Task: estimate the PBEsol on HSE06 geometries result for Pt on the Ga site (Pt<sub>Ga</sub>) in zinc-blende GaAs (charge +1, spin 1, about Cs symmetry, nucleus: As with 4 Ga at 2.45 to 2.46 Å, 6.2 Å from the atom with the most spin, mean of 2 alike, the lower in isotropic coupling's size of 2 such) (remark: the ground state is unsure; sensitive to the k-mesh).
Answer: eQV_zz/h at the ⁷⁵As nucleus 7.00 MHz and net unpaired spin inside the atomic Voronoi polyhedron 0.037 electrons

Task: estimate the DD-PBE0 on HSE06 geometries result for the As-Ca pair (As<sub>N</sub>–Ca<sub>Ga</sub>) in wurtzite GaN (charge 0, spin 1/2, about C3v symmetry, nucleus: As with 3 Ga at 2.28 Å and 1 Ca at 2.63 Å, part of the defect and with the most spin).
Answer: eQV_zz/h at the ⁷⁵As nucleus 229 MHz and net unpaired spin inside the atomic Voronoi polyhedron 0.586 electrons